Calculated properties

formula & space group & case & method & remark & result & measured \\
\hline
Hg₂ZnTe₃ & C2 & neutral mercury-on-zinc antisite defect, under -2% of biaxial strain in the (100) plane (on the ordered crystal's own axes), 24-atom cell, from the pure elements & r2SCAN+D3(BJ) & - & formation energy 0.53 eV & - \\
Co₆NiPdSi₈ & R3 & - & DFT-r2SCAN & - & DOS within ~0.4 eV of EF 0.342 states/eV per atom; ΔE_mix vs. R3 Co₃NiSi₄ and R3 Co₃PdSi₄ 1.582 meV per atom & - \\
NaAlGe & P4/nmm & neutral vacancy on the sodium sublattice, 24-atom cell & DFT-PBE & - & avg. 1NN radial relaxation around the defect (+ outward, − inward) -0.052 Å; maximum host-atom displacement 0.118 Å & - \\
Mg2Si & Fm-3m & (110) surface, 11.2 Å film & PBE+D3(BJ) & doubtful: it includes the strain energy of another functional's geometry & surface energy γ 1.09 J/m^2 & - \\
Sr₂PtAgAs₂ & P-6m2 & (11-20) surface, 4.3 Å film & PET-OMat-S (machine-learned potential) & - & surface energy γ 0.66 J/m^2 & - \\
Zr2Fe & I4/mcm & (101) surface, 6.3 Å film & DFT-PBEsol & - & DOS within ~0.2 eV of EF 1.345 states/eV per atom & - \\
ordered MoSe₀.₅Te₁.₅ & P3m1 & neutral selenium-on-molybdenum antisite defect (next to 3 Se and 3 Te), 24-atom cell & DFT (LDA) & - & computed E_LUMO − E_HOMO 0.000 eV & - \\
ferroelectric lithium tantalate & - & - & DFT-r2SCAN & - & density ρ 7.452 g/cm^3; average nearest-neighbor distance 1.936 Å; a-axis lattice constant 5.137 Å; length of lattice vector c 13.80 Å; mean nearest-neighbour (NN) distance of tantalum for a coordination number of 6 1.992 Å & density 7.45 g/cm³ (3m, single crystal), a = 5.154, c = 13.783 Å (single crystal) \\
ordered WGe₀.₂₅Si₁.₇₅ & Amm2 & indium incorporated on the silicon sublattice (site 1 of 5), 1 in 21 & optB88-vdW & - & DOS within ~0.4 eV of EF 0.194 states/eV per atom & - \\
Sb4Se3Te3 & Cm & sheet, 1 layer & DFT-r2SCAN & doubtful & valence band maximum below the vacuum level 5.27 eV & - \\
CaMg₂S₃O₁₂ & P6₃/m & - & MACE-MPA-0 (machine-learned potential) & - & formation energy from the elements -2.21 eV/atom & - \\
SnGe5 & P3m1 & (11-20) surface, 8.4 Å film, hydrogen-capped & DFT-PBE & - & valence band maximum below the vacuum level 4.52 eV & - \\
Ta₅NbN₆ & P-6 & neutral vacancy on the tantalum sublattice (site 3 of 4), 36-atom cell, from the pure elements & PET-MAD-S 1.6 (machine-learned potential) & - & formation energy 3.48 eV & - \\
Ga₇PAs₄Sb₂ & Cm & neutral antimony-on-arsenic antisite defect (site 2 of 4), 42-atom cell & DFT-r2SCAN & - & avg. 1NN radial relaxation around the defect (+ outward, − inward) 0.133 Å; maximum host-atom displacement 0.170 Å & - \\
Cs2TiCl3Br3 & R3m & (11-20) surface, 7.4 Å film & DFT-HSE06 & - & EA 4.16 eV & - \\
WSSe & Cm & sheet, 1 layer & r2SCAN+rVV10 & - & valence band maximum below the vacuum level 5.58 eV & - \\